Simulation summary

DFT (PBEsol) predicts that cesium rubidium lanthanum fluoride (CsRb2LaF6) (space group C2/m) has an electron band mass of 0.54 mₑ.

DFT (PBEsol) gives intermetallic TaW7 (space group Pm-3) (remark: doubtful) a DOS within ~0.4 eV of EF of 0.489 states/eV per atom.

BEEF-vdW gives Ni substituting for Cu (next to 4 Au, 4 Cu and 4 Zn) in Au2Cu3Zn3 (space group Pmmm) (1 in 12) (remark: doubtful: it includes the strain energy of another functional's geometry) a substitution energy E_sub of 0.01 eV.

DFT (PBEsol) gives intermetallic Zr3RhGa5 (10-10) (space group P-62m) (5.7 Å film) a computed energy band gap of 0.00 eV.

r2SCAN meta-GGA gives intermetallic La6IrCo (space group R-3) a cell parameter a of 6.892 angstrom, a unit cell dimension c of 19.97 angstrom, a ρ of 6.575 g/cm^3, a mean distance to the closest neighbouring atom of 2.793 angstrom and a shortest interatomic distance d_min of 2.782 angstrom.

HSE06 hybrid DFT gives ordered AlP0.5Sb0.5 (010) (space group Pmc21) (14.2 Å film) a computed direct gap Eg,dir of 1.100 eV.

DFT (PBEsol) predicts that Al incorporated on the Zn sublattice (AlZn) (site 2 of 2) in ordered Mg0.5Zn0.5O (space group C222) (1 in 12) has a substitution energy E_sub of -2.65 eV.

MACE-MPA-0 (machine-learned potential) predicts that silver gallium aluminum oxide (Ag2GaAlO4) (space group I-4) (remark: doubtful: the cell is unstable against strain in DFT) has a bulk modulus of 94 GPa.

SCAN+rVV10 predicts that intermetallic Ta4Cr (100) (space group I4/m) (10.8 Å film) has an E_vac − EF of 4.07 eV.

HSE06 hybrid DFT predicts that a (10-10) slab of magnesium hafnium nitride (MgHfN2) (space group R-3m) (3.7 Å film) (remark: doubtful: it includes the strain energy of another functional's geometry) has a surface formation energy of 2.18 J/m^2.

r²SCAN+rVV10 predicts that Rh incorporated on the Mo sublattice (RhMo) in scheelite-type SrMoO4 (space group I41/a) (25% Rh) has a net spin magnetization integrated over the cell of 1 Bohr magnetons and a maximum local spin moment of 0.382 Bohr magnetons.

HSE06 hybrid DFT predicts that the (110) surface of Ta2MnFe (space group P4/mmm) (4.3 Å film) (remark: doubtful: it includes the strain energy of another functional's geometry) has a surface formation energy of 2.37 J/m^2.

DFT-LDA predicts that intermetallic Ti2Ni2Sn (100) (space group P42/mnm) (10.1 Å film) (remark: doubtful: it includes the strain energy of another functional's geometry) has a surface formation energy of 2.24 J/m^2.

HSE06 hybrid DFT gives Cu2HgSiSSe3 (space group Cm) a computed largest spacing between adjacent energy levels near the Fermi level of 1.115 eV and a computed energy gap between occupied and unoccupied states of 1.115 eV.

r²SCAN+SOC predicts that a (001) slab of cesium mercury bromide (Cs2HgBr) (space group Cmcm) (7.7 Å film) (remark: doubtful) has a DOS within ~0.2 eV of EF of 0.408 states/eV per atom.

PET-MAD-S 1.6 (machine-learned potential) gives Mg incorporated on the In sublattice (MgIn) (6-fold site) in intermetallic Ni2AgIn (space group P-3m1) (1 in 9) a substitution energy E_sub of 0.42 eV.

HSE06 hybrid DFT gives a neutral Al interstitial (Al_i) in magnesium aluminum oxide (MgAl4O7) (space group C2/c) (48-atom cell) a computed largest spacing between adjacent energy levels near the Fermi level of 2.307 eV, a computed energy gap between occupied and unoccupied states of 1.500 eV, a net spin magnetization integrated over the cell of 1 Bohr magnetons and a maximum local spin moment of 0.090 Bohr magnetons.

r2SCAN meta-GGA gives intermetallic BaNi3 (11-20) (space group R-3m) (10.2 Å film) a computed energy band gap of 0.00 eV.

r2SCAN meta-GGA gives a neutral Ge vacancy defect (VGe) (site 1 of 6) in tin germanide (Sn4Ge3) (space group P1) (28-atom cell) a maximum atomic displacement in the host lattice of 2.344 angstrom.

MACE-MPA-0 (machine-learned potential) predicts that Co incorporated on the Cr sublattice (CoCr) in chromium silicide (Cr3Si) (space group Pm-3n) (1 in 24) has a substitution energy E_sub of 0.44 eV.

r2SCAN meta-GGA predicts that ordered Ba0.75Ca0.25 (110) (space group P4/mmm) (16.9 Å film) has a surface formation energy of 0.36 J/m^2.

HSE06 hybrid DFT predicts that Sb incorporated on the Sn sublattice (SbSn) in hafnium tin oxide (HfSnO4) (space group Cmmm) (1 in 8) has a computed largest spacing between adjacent energy levels near the Fermi level of 3.245 eV and a computed energy gap between occupied and unoccupied states of 0.000 eV.

r2SCAN meta-GGA predicts that a (110) slab of intermetallic ZrAu2 (about 10 Å thick, with Cd for the outermost Au) has an E_vac − EF of 4.13 eV.

DFT-LDA gives Al substituting for Pt in PtTe (space group R-3m) (1 in 14) a DOS within ~0.4 eV of EF of 0.483 states/eV per atom.

HSE06 hybrid DFT predicts that N incorporated on the P sublattice (NP) in chalcopyrite ZnSnP2 (1 in 16) has a computed largest spacing between adjacent energy levels near the Fermi level of 1.164 eV and a computed energy gap between occupied and unoccupied states of 1.164 eV. In the lab, undoped ZnSnP2 (I-42d) shows a band gap of 1.45 eV (298 K).

HSE06 hybrid DFT predicts that intermetallic MgZnGa (11-20) (space group P-6m2) (8.7 Å film) (remark: doubtful) has a DOS within ~0.2 eV of EF of 0.390 states/eV per atom.

r2SCAN meta-GGA predicts that Ge substituting for C in WMo2C3 (space group P-62m) (1 in 18) has a DOS within ~0.4 eV of EF of 0.220 states/eV per atom.

MACE-MPA-0+D3(BJ) (machine-learned potential) predicts that the (100) surface of K2NaSbO4 (space group I-4) (9.2 Å film) has a surface formation energy of 0.50 J/m^2.

GW (G₀W₀@PBEsol) gives tin zirconium chloride (SnZrCl6) (space group R-3) a computed largest spacing between adjacent energy levels near the Fermi level of 3.620 eV and a computed energy gap between occupied and unoccupied states of 3.620 eV.

r2SCAN meta-GGA predicts that molybdenum chromium nitride (Mo5Cr3N8) (space group P3m1) has a DOS within ~0.4 eV of EF of 0.530 states/eV per atom.

EAM (force field) gives intermetallic Zr3Ni (space group Cmcm) (remark: doubtful: it relaxed to a cell whose proportions differ from the given one's by over 8%) a bulk modulus of 112 GPa.

HISS gives a sheet of Bi2Se2Te (space group R3m) (2 layers) an electron band mass of 0.13 mₑ.